Relaxed structures from a DFT study of Si on Se's site in free-standing monolayer GaSe

They can include metastable forms and reference structures, such as a clean host or a free molecule. Learned potentials proposed many of the starting structures, and made any amorphous part.

A slab (Ga72Se71Si), relaxed in HSE06:
144
Lattice="22.6561 0 0 -11.328 19.6207 0 0 0 21" pbc="T T F"
Se 3.781 2.177 8.123
Se 7.555 2.179 8.104
Se 11.328 2.178 8.098
Se 15.102 2.179 8.105
Se 18.876 2.178 8.127
Se 5.662 5.449 8.109
Se 16.994 5.449 8.109
Se -1.888 5.455 8.126
Se 1.888 5.456 8.124
Se 9.44 5.45 8.098
Se 13.216 5.45 8.098
Se -3.776 8.723 8.104
Se 0 8.715 8.121
Se 3.776 8.723 8.104
Se 7.552 8.72 8.098
Se 11.328 8.72 8.094
Se 15.104 8.72 8.098
Se -5.662 11.992 8.098
Se -1.887 11.99 8.106
Se 1.887 11.99 8.106
Se 5.662 11.992 8.098
Se 9.44 11.991 8.098
Se 13.216 11.991 8.098
Se -7.55 15.259 8.104
Se -3.776 15.262 8.106
Se 0 15.261 8.104
Se 3.777 15.262 8.107
Se 7.55 15.259 8.105
Se 11.328 15.263 8.109
Se -9.436 18.528 8.125
Se -5.669 18.534 8.121
Se -1.889 18.53 8.106
Se 1.89 18.53 8.107
Se 5.669 18.534 8.121
Se 9.436 18.528 8.126
Se 0 2.18 8.218
Ga 11.328 6.542 9.249
Ga 9.441 9.81 9.249
Ga 13.215 9.81 9.249
Ga 3.774 0.002 9.28
Ga 7.555 0.002 9.262
Ga 11.328 0.001 9.257
Ga 15.102 0.002 9.263
Ga 18.882 0.001 9.281
Ga 1.926 3.292 9.313
Ga 5.673 3.27 9.265
Ga 9.444 3.271 9.252
Ga 13.213 3.271 9.252
Ga 16.984 3.271 9.266
Ga 20.733 3.291 9.318
Ga -3.781 6.547 9.265
Ga 0 6.538 9.28
Ga 3.781 6.548 9.265
Ga 7.554 6.541 9.253
Ga 15.103 6.541 9.253
Ga -5.666 9.813 9.252
Ga -1.891 9.811 9.263
Ga 1.891 9.811 9.263
Ga 5.667 9.813 9.252
Ga -7.551 13.077 9.252
Ga -3.776 13.08 9.257
Ga 0 13.081 9.259
Ga 3.777 13.08 9.257
Ga 7.551 13.077 9.252
Ga 11.328 13.079 9.253
Ga -9.436 16.343 9.265
Ga -5.665 16.347 9.262
Ga 5.665 16.348 9.263
Ga 9.436 16.343 9.265
Ga -1.887 16.35 9.259
Ga 1.887 16.35 9.259
Ga 11.329 19.579 9.316
Ga 3.777 0 11.738
Ga 7.559 0.002 11.718
Ga 11.328 0.001 11.713
Ga 15.097 0.002 11.719
Ga 18.879 -0.001 11.738
Ga 5.699 3.274 11.72
Ga 9.451 3.272 11.708
Ga 13.205 3.272 11.708
Ga 16.956 3.274 11.721
Ga 0.001 6.541 11.738
Ga 7.559 6.544 11.709
Ga 11.328 6.543 11.705
Ga 15.097 6.544 11.709
Ga 3.796 6.569 11.72
Ga 18.859 6.569 11.72
Ga -5.671 9.819 11.708
Ga -1.893 9.816 11.719
Ga 1.893 9.816 11.719
Ga 5.671 9.819 11.708
Ga 9.442 9.809 11.705
Ga 13.214 9.809 11.705
Ga -7.548 13.07 11.708
Ga -3.776 13.08 11.713
Ga 0 13.083 11.715
Ga 3.776 13.08 11.713
Ga 7.548 13.07 11.708
Ga 11.328 13.073 11.709
Ga -5.662 16.344 11.718
Ga -1.886 16.35 11.715
Ga 1.886 16.35 11.715
Ga 5.662 16.344 11.719
Ga 9.425 16.318 11.72
Ga 13.231 16.318 11.72
Ga 1.985 3.326 11.806
Ga 20.671 3.326 11.812
Ga 11.328 19.509 11.81
Si 0.001 2.18 12.357
Se 3.848 2.179 12.905
Se 7.58 2.181 12.873
Se 11.328 2.18 12.866
Se 15.076 2.181 12.873
Se 18.807 2.178 12.906
Se -1.923 5.515 12.906
Se 1.923 5.513 12.905
Se 5.677 5.458 12.869
Se 9.445 5.452 12.86
Se 13.211 5.452 12.86
Se 16.979 5.458 12.87
Se -3.791 8.744 12.873
Se 0 8.732 12.872
Se 3.791 8.744 12.873
Se 7.556 8.724 12.86
Se 11.328 8.72 12.859
Se 15.1 8.724 12.86
Se -5.664 11.99 12.866
Se -1.888 11.995 12.868
Se 1.888 11.995 12.869
Se 5.664 11.99 12.866
Se 9.439 11.985 12.86
Se 13.217 11.985 12.86
Se -7.539 15.236 12.873
Se 7.539 15.236 12.873
Se 11.328 15.245 12.869
Se -3.772 15.258 12.868
Se 0 15.261 12.869
Se 3.772 15.258 12.869
Se -9.402 18.469 12.905
Se -5.654 18.525 12.872
Se -1.884 18.528 12.868
Se 1.884 18.528 12.869
Se 5.654 18.525 12.873
Se 9.402 18.469 12.906

A slab (Ga72Se71Si), relaxed in HSE06:
144
Lattice="22.6561 0 0 -11.328 19.6207 0 0 0 21" pbc="T T F"
Se 3.823 2.158 8.03
Se 18.84 2.157 8.029
Se -1.888 5.498 8.029
Se 1.895 5.497 8.03
Se -9.397 18.502 8.029
Se 9.404 18.502 8.029
Se 7.574 2.177 8.089
Se 11.331 2.176 8.083
Se 15.089 2.177 8.088
Se 5.66 5.445 8.12
Se 9.444 5.449 8.082
Se 13.218 5.449 8.082
Se 17.001 5.445 8.118
Se -3.781 8.736 8.088
Se 0.004 8.703 8.132
Se 3.787 8.736 8.088
Se 7.556 8.719 8.083
Se 11.331 8.719 8.082
Se 15.106 8.72 8.082
Se -5.658 11.991 8.083
Se -1.883 11.99 8.089
Se 1.889 11.99 8.089
Se 5.665 11.991 8.083
Se 9.443 11.988 8.082
Se 13.219 11.989 8.082
Se -7.538 15.243 8.088
Se 7.544 15.244 8.088
Se -3.771 15.261 8.089
Se 0.003 15.259 8.09
Se 3.777 15.26 8.089
Se 11.331 15.268 8.119
Se -5.677 18.539 8.134
Se -1.886 18.527 8.089
Se 1.891 18.527 8.089
Se 5.681 18.537 8.131
Ga 5.686 3.243 9.246
Ga 16.977 3.244 9.246
Ga 9.455 3.273 9.242
Ga 13.208 3.272 9.241
Ga 7.562 6.543 9.242
Ga 11.331 6.54 9.236
Ga 15.099 6.543 9.241
Ga -3.761 6.567 9.246
Ga 3.766 6.568 9.246
Ga -5.669 9.817 9.241
Ga 5.676 9.817 9.242
Ga 9.444 9.809 9.236
Ga 13.218 9.809 9.236
Ga -7.546 13.067 9.241
Ga -3.772 13.08 9.242
Ga 0.003 13.081 9.244
Ga 3.778 13.08 9.242
Ga 7.552 13.068 9.242
Ga 11.331 13.071 9.242
Ga -9.405 16.346 9.245
Ga -1.884 16.349 9.244
Ga 1.89 16.348 9.244
Ga 9.412 16.347 9.246
Ga 0.003 19.618 9.242
Ga 3.747 0.017 9.272
Ga 7.564 0.001 9.252
Ga 15.098 0.001 9.251
Ga 18.912 0.015 9.269
Se 0.004 2.179 9.25
Ga 0.004 6.506 9.27
Ga -1.892 9.816 9.251
Ga 1.898 9.816 9.251
Ga -5.658 16.341 9.252
Ga 5.664 16.34 9.251
Ga 2.265 3.484 9.378
Ga 20.402 3.482 9.375
Ga 11.331 19.189 9.377
Ga 3.749 0.016 11.747
Ga 7.567 0.003 11.705
Ga 11.331 -0.002 11.7
Ga 15.095 0.003 11.704
Ga 18.912 0.014 11.744
Si 0.003 2.179 11.671
Ga 5.678 3.247 11.714
Ga 16.983 3.248 11.714
Ga 9.455 3.273 11.696
Ga 13.207 3.272 11.696
Ga 0.004 6.506 11.744
Ga 7.563 6.544 11.695
Ga 11.33 6.541 11.693
Ga 15.098 6.544 11.695
Ga -3.761 6.561 11.714
Ga 3.765 6.56 11.714
Ga -5.67 9.818 11.696
Ga -1.895 9.817 11.704
Ga 1.901 9.818 11.704
Ga 5.676 9.818 11.696
Ga 9.444 9.808 11.693
Ga 13.217 9.809 11.693
Ga -7.546 13.067 11.696
Ga -3.773 13.08 11.699
Ga 0.003 13.081 11.7
Ga 3.778 13.08 11.7
Ga 7.552 13.068 11.696
Ga 11.331 13.07 11.695
Ga -5.659 16.337 11.705
Ga -1.884 16.349 11.7
Ga 1.889 16.349 11.7
Ga 5.664 16.337 11.704
Ga -9.412 16.351 11.713
Ga 9.418 16.351 11.713
Ga 2.077 3.375 11.821
Ga 20.585 3.376 11.819
Ga 11.332 19.406 11.82
Se 5.669 5.45 12.83
Se 13.215 5.452 12.85
Se 16.992 5.451 12.83
Se 0.003 8.724 12.837
Se 11.331 8.719 12.845
Se 15.103 8.722 12.849
Se 9.443 11.985 12.85
Se 11.331 15.257 12.829
Se -5.657 18.527 12.836
Se 5.662 18.527 12.837
Se 7.585 2.181 12.858
Se 11.331 2.178 12.854
Se 15.077 2.181 12.858
Se 9.447 5.452 12.851
Se -3.79 8.744 12.858
Se 3.795 8.744 12.858
Se 7.559 8.721 12.85
Se -5.66 11.99 12.853
Se -1.884 11.995 12.856
Se 1.89 11.996 12.856
Se 5.666 11.99 12.854
Se 13.219 11.985 12.85
Se -7.536 15.232 12.858
Se 7.542 15.233 12.858
Se -3.767 15.257 12.856
Se 0.003 15.26 12.853
Se 3.773 15.257 12.856
Se -1.88 18.526 12.857
Se 1.886 18.526 12.856
Se 3.865 2.161 12.971
Se 18.798 2.161 12.966
Se -1.912 5.532 12.966
Se 1.918 5.532 12.968
Se -9.379 18.464 12.971
Se 9.385 18.465 12.968

A slab (Ga72Se71Si, charge -1, net moment 1 μB), relaxed in HSE06:
144
Lattice="22.6561 0 0 -11.328 19.6207 0 0 0 21" pbc="T T F"
Se 3.765 2.178 8.127
Se 7.55 2.178 8.095
Se 11.328 2.177 8.086
Se 15.106 2.178 8.095
Se 18.892 2.179 8.127
Se -1.881 5.441 8.126
Se 1.881 5.442 8.127
Se 5.655 5.445 8.104
Se 9.438 5.449 8.087
Se 13.219 5.449 8.087
Se 17.002 5.445 8.104
Se -3.773 8.72 8.095
Se 0 8.708 8.118
Se 3.774 8.72 8.095
Se 7.55 8.719 8.087
Se 11.328 8.72 8.083
Se 15.107 8.719 8.087
Se -5.661 11.992 8.086
Se -1.886 11.989 8.096
Se 1.887 11.989 8.097
Se 5.662 11.992 8.086
Se 9.44 11.993 8.087
Se 13.216 11.993 8.087
Se -7.551 15.263 8.096
Se -3.776 15.263 8.096
Se 0 15.261 8.096
Se 3.777 15.263 8.097
Se 7.552 15.263 8.095
Se 11.328 15.272 8.104
Se -9.444 18.541 8.127
Se -5.674 18.537 8.119
Se -1.89 18.53 8.097
Se 1.89 18.53 8.096
Se 5.675 18.537 8.118
Se 9.444 18.541 8.127
Se 0 2.18 8.263
Ga 11.328 0 9.244
Ga 9.438 3.267 9.239
Ga 13.218 3.267 9.239
Ga 7.544 6.535 9.241
Ga 11.328 6.538 9.235
Ga 15.113 6.535 9.241
Ga -5.66 9.81 9.239
Ga 5.66 9.81 9.239
Ga 9.439 9.811 9.235
Ga 13.218 9.811 9.235
Ga -7.55 13.084 9.239
Ga -3.776 13.081 9.244
Ga 0 13.079 9.248
Ga 3.776 13.081 9.244
Ga 7.55 13.084 9.239
Ga 11.328 13.09 9.241
Ga -1.889 16.351 9.248
Ga 1.889 16.351 9.248
Ga 3.761 0.009 9.291
Ga 7.548 0.002 9.254
Ga 15.108 0.002 9.253
Ga 18.895 0.009 9.29
Ga 5.653 3.259 9.261
Ga 17.004 3.259 9.26
Ga -3.761 6.536 9.26
Ga 0 6.523 9.29
Ga 3.761 6.536 9.261
Ga -1.888 9.806 9.253
Ga 1.888 9.806 9.253
Ga -9.436 16.366 9.261
Ga -5.668 16.353 9.254
Ga 5.668 16.353 9.254
Ga 9.436 16.366 9.261
Ga 1.919 3.288 9.39
Ga 20.738 3.288 9.392
Ga 11.328 19.586 9.391
Ga 7.555 0.001 11.709
Ga 11.328 -0.001 11.701
Ga 15.101 0.001 11.709
Ga 5.671 3.259 11.716
Ga 9.446 3.268 11.694
Ga 13.21 3.268 11.694
Ga 16.985 3.259 11.716
Ga 7.549 6.538 11.696
Ga 11.328 6.54 11.69
Ga 15.108 6.538 11.696
Ga -3.77 6.553 11.715
Ga 3.77 6.552 11.716
Ga -5.665 9.817 11.694
Ga -1.89 9.813 11.709
Ga 1.891 9.813 11.709
Ga 5.665 9.817 11.694
Ga 9.44 9.811 11.691
Ga 13.217 9.811 11.691
Ga -7.546 13.076 11.694
Ga -3.775 13.081 11.701
Ga 0 13.082 11.704
Ga 3.775 13.081 11.701
Ga 7.547 13.076 11.694
Ga 11.328 13.085 11.697
Ga -5.663 16.347 11.709
Ga 5.663 16.347 11.709
Ga 9.427 16.35 11.716
Ga -9.426 16.35 11.716
Ga -1.887 16.35 11.704
Ga 1.887 16.35 11.704
Ga 3.763 0.008 11.753
Ga 18.893 0.007 11.752
Ga 0.001 6.525 11.753
Ga 0 0.017 11.869
Ga -1.873 3.262 11.869
Ga 1.873 3.262 11.867
Si 0 2.18 12.822
Se 9.444 5.452 12.844
Se 13.212 5.452 12.843
Se 7.555 8.723 12.843
Se 11.328 8.72 12.841
Se 15.101 8.723 12.843
Se 9.439 11.986 12.844
Se 13.217 11.986 12.844
Se 3.852 2.175 12.917
Se 7.581 2.181 12.858
Se 11.328 2.18 12.851
Se 15.075 2.181 12.858
Se 18.804 2.175 12.917
Se -1.922 5.519 12.916
Se 1.922 5.518 12.917
Se 5.673 5.455 12.853
Se 16.983 5.456 12.854
Se -3.791 8.745 12.858
Se 0 8.741 12.863
Se 3.792 8.745 12.858
Se -5.664 11.991 12.851
Se -1.888 11.998 12.856
Se 1.889 11.998 12.856
Se 5.664 11.991 12.851
Se -7.539 15.235 12.858
Se 7.539 15.235 12.858
Se -3.769 15.256 12.856
Se 0 15.261 12.856
Se 3.77 15.257 12.856
Se 11.328 15.25 12.854
Se -9.397 18.468 12.917
Se -5.646 18.52 12.863
Se -1.881 18.527 12.856
Se 1.881 18.527 12.856
Se 5.646 18.521 12.863
Se 9.398 18.467 12.917

A slab (Ga72Se71Si, charge -1, net moment 1 μB), relaxed in HSE06:
144
Lattice="22.6561 0 0 -11.328 19.6207 0 0 0 21" pbc="T T F"
Se 3.818 2.161 8.023
Se 18.839 2.16 8.024
Se -1.892 5.495 8.024
Se 1.892 5.497 8.022
Se -9.403 18.506 8.024
Se 9.402 18.505 8.023
Se 7.573 2.18 8.088
Se 11.328 2.176 8.079
Se 15.084 2.18 8.09
Se 5.659 5.448 8.111
Se 16.998 5.447 8.114
Se 9.443 5.45 8.083
Se 13.214 5.45 8.084
Se -3.786 8.738 8.089
Se 0 8.706 8.133
Se 3.786 8.739 8.087
Se 7.553 8.723 8.083
Se 11.328 8.721 8.084
Se 15.103 8.722 8.084
Se -5.66 11.993 8.079
Se -1.886 11.992 8.086
Se 1.886 11.992 8.086
Se 5.66 11.993 8.078
Se 9.439 11.989 8.083
Se 13.217 11.989 8.083
Se -7.542 15.244 8.089
Se 7.541 15.243 8.089
Se -3.774 15.263 8.087
Se 0 15.261 8.096
Se 3.774 15.263 8.086
Se 11.328 15.267 8.113
Se -5.677 18.538 8.134
Se -1.889 18.529 8.087
Se 1.888 18.529 8.086
Se 5.676 18.538 8.134
Ga 7.559 0.006 9.248
Ga 11.328 -0.001 9.238
Ga 15.096 0.005 9.248
Ga 16.999 3.249 9.244
Ga 5.656 3.25 9.243
Ga 9.45 3.268 9.237
Ga 13.206 3.268 9.238
Ga -3.754 6.544 9.244
Ga 3.755 6.544 9.242
Ga 7.555 6.542 9.236
Ga 11.328 6.539 9.236
Ga 15.101 6.542 9.238
Ga -5.667 9.821 9.238
Ga -1.896 9.815 9.247
Ga 1.897 9.814 9.246
Ga 5.667 9.821 9.237
Ga 9.439 9.812 9.235
Ga 13.217 9.811 9.236
Ga -7.545 13.074 9.238
Ga -3.775 13.081 9.238
Ga 0 13.077 9.241
Ga 3.775 13.081 9.237
Ga 7.545 13.073 9.238
Ga 11.328 13.077 9.237
Ga -5.665 16.342 9.248
Ga 5.665 16.342 9.248
Ga -9.426 16.368 9.244
Ga -1.891 16.353 9.242
Ga 1.891 16.353 9.242
Ga 9.426 16.367 9.244
Ga 3.735 0.024 9.261
Ga 18.921 0.024 9.261
Se 0.001 2.181 9.268
Ga 0.001 6.493 9.26
Ga 2.293 3.505 9.393
Ga 20.368 3.5 9.394
Ga 11.326 19.158 9.393
Ga 3.739 0.022 11.74
Ga 7.562 0.007 11.699
Ga 11.328 -0.001 11.698
Ga 15.093 0.006 11.7
Ga 18.917 0.022 11.741
Si 0 2.181 11.675
Ga 5.647 3.256 11.702
Ga 9.45 3.269 11.692
Ga 13.205 3.269 11.692
Ga 17.007 3.255 11.704
Ga -3.755 6.534 11.704
Ga 0 6.498 11.739
Ga 3.755 6.533 11.701
Ga 7.557 6.543 11.691
Ga 11.328 6.539 11.691
Ga 15.1 6.543 11.692
Ga -5.668 9.82 11.692
Ga -1.899 9.817 11.699
Ga 1.899 9.816 11.698
Ga 5.668 9.82 11.691
Ga 9.439 9.811 11.691
Ga 13.217 9.811 11.691
Ga -7.546 13.073 11.692
Ga -3.775 13.081 11.697
Ga 0 13.077 11.697
Ga 3.775 13.081 11.697
Ga 7.545 13.072 11.692
Ga 11.328 13.076 11.692
Ga -5.665 16.339 11.7
Ga 5.664 16.339 11.699
Ga -9.435 16.372 11.703
Ga -1.892 16.353 11.698
Ga 1.891 16.353 11.697
Ga 9.435 16.373 11.703
Ga 2.079 3.381 11.816
Ga 20.575 3.381 11.818
Ga 11.327 19.4 11.817
Se 7.575 2.186 12.847
Se 15.079 2.186 12.848
Se 5.668 5.453 12.831
Se 9.443 5.452 12.845
Se 13.213 5.452 12.846
Se 16.988 5.453 12.832
Se -3.793 8.739 12.847
Se 0 8.726 12.826
Se 3.792 8.738 12.846
Se 7.554 8.722 12.845
Se 11.328 8.721 12.842
Se 15.101 8.722 12.846
Se 9.439 11.988 12.845
Se 13.216 11.988 12.846
Se -7.545 15.238 12.848
Se 7.544 15.237 12.847
Se 0 15.261 12.843
Se 11.328 15.256 12.832
Se -5.66 18.529 12.828
Se 5.659 18.528 12.827
Se 11.327 2.177 12.853
Se -5.661 11.993 12.853
Se -1.888 11.996 12.854
Se 1.888 11.996 12.853
Se 5.661 11.992 12.852
Se -3.771 15.258 12.854
Se 3.771 15.258 12.854
Se -1.883 18.528 12.854
Se 1.882 18.528 12.854
Se 3.861 2.155 12.976
Se 18.794 2.154 12.978
Se -1.908 5.538 12.977
Se 1.908 5.538 12.976
Se -9.375 18.47 12.977
Se 9.374 18.47 12.978

A slab (Ga72Se71Si, charge -2), relaxed in HSE06:
144
Lattice="22.6561 0 0 -11.328 19.6207 0 0 0 21" pbc="T T F"
Se 3.748 2.181 7.919
Se 7.544 2.178 7.87
Se 11.328 2.178 7.856
Se 15.113 2.178 7.87
Se 18.908 2.181 7.919
Se -1.874 5.425 7.919
Se 1.874 5.425 7.919
Se 5.648 5.441 7.877
Se 9.435 5.448 7.858
Se 13.222 5.448 7.858
Se 17.009 5.441 7.877
Se -3.769 8.714 7.87
Se 0 8.705 7.888
Se 3.77 8.714 7.87
Se 7.547 8.717 7.858
Se 11.328 8.72 7.852
Se 15.109 8.717 7.858
Se -5.662 11.991 7.856
Se -1.887 11.987 7.864
Se 1.887 11.987 7.864
Se 5.662 11.991 7.856
Se 9.441 11.996 7.857
Se 13.216 11.996 7.857
Se -7.554 15.269 7.868
Se -3.778 15.263 7.863
Se 0 15.261 7.861
Se 3.778 15.263 7.863
Se 7.555 15.269 7.868
Se 11.328 15.279 7.875
Se -5.676 18.538 7.887
Se -1.891 18.532 7.864
Se 1.892 18.532 7.864
Se 5.676 18.538 7.887
Se -9.455 18.556 7.917
Se 9.455 18.556 7.917
Se 0 2.18 7.994
Ga 7.541 0.001 9.025
Ga 11.328 -0.001 9.011
Ga 15.115 0.001 9.025
Ga 5.635 3.254 9.041
Ga 9.432 3.262 9.009
Ga 13.224 3.262 9.01
Ga 17.022 3.254 9.041
Ga -3.746 6.523 9.041
Ga 3.746 6.523 9.041
Ga 7.533 6.529 9.012
Ga 11.328 6.535 9.003
Ga 15.123 6.529 9.012
Ga -5.653 9.807 9.009
Ga -1.882 9.8 9.026
Ga 1.883 9.8 9.026
Ga 5.653 9.807 9.009
Ga 9.436 9.813 9.002
Ga 13.22 9.813 9.002
Ga -7.549 13.091 9.008
Ga -3.775 13.081 9.01
Ga 0 13.078 9.012
Ga 3.775 13.081 9.01
Ga 7.549 13.091 9.008
Ga 11.328 13.103 9.011
Ga -9.44 16.385 9.039
Ga -5.67 16.36 9.024
Ga -1.89 16.352 9.012
Ga 1.89 16.352 9.012
Ga 5.67 16.36 9.024
Ga 9.44 16.385 9.039
Ga 3.755 0.011 9.077
Ga 18.901 0.011 9.077
Ga 0 6.516 9.079
Ga 0 0.013 9.231
Ga -1.876 3.264 9.23
Ga 1.877 3.264 9.229
Ga 3.756 0.012 11.54
Ga 7.548 0.001 11.482
Ga 11.328 -0.002 11.467
Ga 15.109 0.001 11.482
Ga 18.9 0.012 11.54
Ga 5.634 3.246 11.495
Ga 17.022 3.246 11.495
Ga 9.437 3.261 11.464
Ga 13.219 3.261 11.465
Ga -3.74 6.528 11.495
Ga 0 6.517 11.542
Ga 3.741 6.528 11.495
Ga 7.533 6.529 11.467
Ga 11.328 6.536 11.458
Ga 15.123 6.529 11.468
Ga -5.655 9.813 11.464
Ga -1.886 9.807 11.482
Ga 1.886 9.807 11.482
Ga 5.655 9.813 11.464
Ga 9.437 9.812 11.457
Ga 13.22 9.813 11.458
Ga -7.546 13.088 11.463
Ga -3.775 13.081 11.466
Ga 0 13.081 11.468
Ga 3.775 13.081 11.466
Ga 7.546 13.088 11.463
Ga 11.328 13.102 11.466
Ga -9.434 16.388 11.493
Ga -5.666 16.354 11.481
Ga -1.888 16.351 11.468
Ga 1.889 16.351 11.468
Ga 5.667 16.354 11.481
Ga 9.434 16.388 11.493
Ga 0 0.258 11.719
Ga -1.665 3.142 11.718
Ga 1.666 3.142 11.717
Se 7.575 2.18 12.627
Se 11.328 2.179 12.616
Se 15.082 2.18 12.627
Se 5.666 5.451 12.627
Se 9.442 5.45 12.608
Se 13.214 5.45 12.608
Se 16.991 5.451 12.627
Se -3.787 8.741 12.628
Se 3.788 8.741 12.628
Se 7.553 8.722 12.608
Se 11.328 8.721 12.605
Se 15.103 8.722 12.608
Se 0 8.751 12.641
Se -5.663 11.991 12.615
Se -1.888 12.001 12.62
Se 1.889 12.001 12.62
Se 5.663 11.991 12.615
Se 9.439 11.989 12.607
Se 13.217 11.989 12.607
Se -7.54 15.241 12.626
Se 7.541 15.241 12.626
Se -3.768 15.255 12.62
Se 0 15.261 12.617
Se 3.768 15.255 12.619
Se 11.328 15.259 12.625
Se -5.638 18.515 12.64
Se -1.879 18.526 12.62
Se 1.879 18.526 12.62
Se 5.638 18.515 12.64
Se 3.827 2.172 12.686
Se 18.83 2.172 12.686
Se -1.907 5.498 12.685
Se 1.907 5.498 12.685
Se -9.407 18.49 12.683
Se 9.407 18.49 12.683
Si 0.001 2.182 13.148

A slab (Ga72Se71Si, charge +2), relaxed in rev-vdW-DF2:
144
Lattice="22.7553 0 0 -11.3777 19.7067 0 0 0 21" pbc="T T F"
Se 0.168 2.324 7.616
Se 3.989 2.189 7.742
Se 1.918 5.633 7.904
Se 7.687 2.195 8.032
Se 5.736 5.518 8.014
Se -9.326 18.499 7.968
Se -5.592 18.571 7.976
Se 11.453 2.193 8.139
Se 9.527 5.485 8.094
Se -0.009 8.771 8.132
Se 3.819 8.831 8.069
Se 7.605 8.785 8.094
Se 11.396 8.756 8.135
Se -5.666 12.001 8.14
Se -1.885 12.027 8.145
Se 9.478 12.043 8.14
Se 13.282 12.018 8.131
Se 1.908 12.069 8.131
Se 5.706 12.082 8.136
Se -7.558 15.277 8.056
Se -3.758 15.301 8.095
Se 0.035 15.331 8.14
Se 11.349 15.286 8.094
Se -1.826 18.604 8.093
Se 13.313 5.47 8.179
Se -3.767 8.691 8.211
Se 15.19 8.732 8.177
Se 3.828 15.36 8.186
Se 7.597 15.362 8.191
Se 1.954 18.628 8.185
Se 15.263 2.202 8.276
Se -1.868 5.376 8.329
Se 17.096 5.451 8.267
Se 5.75 18.65 8.288
Ga 0.128 0.086 8.41
Se 19.063 2.212 8.371
Se 9.439 18.623 8.417
Ga 2.18 3.39 8.902
Ga 3.95 0.087 9.059
Ga 5.763 3.302 9.131
Ga 7.643 0.004 9.215
Ga 3.831 6.62 9.179
Ga 7.619 6.587 9.25
Ga 13.288 16.297 9.234
Ga -5.66 16.409 9.229
Ga 11.406 0.008 9.326
Ga -1.573 3.114 9.276
Ga 9.535 3.299 9.277
Ga 0.065 6.591 9.295
Ga 11.391 6.572 9.323
Ga 9.491 9.842 9.31
Ga 13.28 9.834 9.333
Ga 1.913 9.872 9.289
Ga 5.714 9.876 9.288
Ga -3.778 13.128 9.312
Ga 0.009 13.142 9.323
Ga 3.802 13.148 9.333
Ga 7.593 13.134 9.341
Ga 11.385 13.087 9.315
Ga 15.189 13.101 9.297
Ga -1.875 16.422 9.292
Ga 15.175 0.007 9.432
Ga 13.298 3.297 9.376
Ga 15.167 6.572 9.396
Ga -5.677 9.829 9.356
Ga -1.886 9.856 9.351
Ga 9.524 16.289 9.413
Ga 1.908 16.43 9.355
Ga 5.7 16.423 9.414
Ga 17.101 3.322 9.51
Ga 18.966 6.547 9.459
Ga 18.886 0.092 9.58
Si -0.357 2.412 11.325
Ga 1.919 3.361 11.339
Ga 3.809 0.076 11.507
Ga 5.643 3.29 11.599
Ga 3.794 6.578 11.642
Ga 7.561 0.013 11.675
Ga 9.45 3.296 11.734
Ga 7.582 6.569 11.708
Ga 5.689 9.842 11.747
Ga 1.899 9.857 11.749
Ga 13.236 16.344 11.687
Ga -5.705 16.438 11.685
Ga 11.34 0.007 11.786
Ga 22.52 0.046 11.782
Ga 13.21 3.3 11.832
Ga 0.033 6.585 11.757
Ga 11.352 6.573 11.783
Ga 9.472 9.834 11.77
Ga 13.259 9.85 11.792
Ga -1.9 9.867 11.808
Ga 17.044 9.876 11.816
Ga -0.01 13.141 11.782
Ga 3.78 13.124 11.792
Ga 7.572 13.106 11.804
Ga 11.371 13.099 11.78
Ga 15.159 13.144 11.759
Ga -3.801 13.151 11.771
Ga -1.914 16.431 11.751
Ga 1.871 16.42 11.814
Ga 15.118 6.595 11.857
Ga 18.872 6.615 11.911
Ga 9.46 16.307 11.865
Ga 5.66 16.392 11.871
Ga 3.732 19.701 11.889
Ga 18.85 0.007 12.036
Ga 16.964 3.339 11.972
Se -9.577 18.707 12.571
Se 3.646 2.216 12.701
Ga 20.701 3.274 12.701
Se 7.498 2.199 12.842
Se 1.914 5.37 12.783
Se 5.655 5.446 12.821
Se -5.784 18.661 12.804
Se 9.44 5.471 12.931
Se 3.785 8.719 12.899
Se 7.568 8.734 12.93
Se -7.606 15.378 12.899
Se -3.835 15.363 12.916
Se -1.966 18.627 12.92
Se 11.304 2.193 12.973
Se 13.223 5.487 13.014
Se 0.015 8.75 12.959
Se -3.808 8.814 13.029
Se 11.36 8.759 12.969
Se 15.149 8.79 13.009
Se 1.883 12.026 12.96
Se 5.674 12.013 12.966
Se 9.479 12.024 12.966
Se -5.707 12.082 12.964
Se -1.909 12.061 12.972
Se 13.275 12.05 12.959
Se -0.038 15.33 12.965
Se 3.756 15.299 13.008
Se 7.564 15.283 13.045
Se 11.409 15.303 12.986
Se 1.826 18.603 13.017
Se 9.45 18.567 13.025
Se 15.075 2.192 13.07
Se 17.003 5.525 13.118
Se -1.905 5.631 13.136
Se 5.6 18.562 13.116
Se 18.711 2.137 13.384
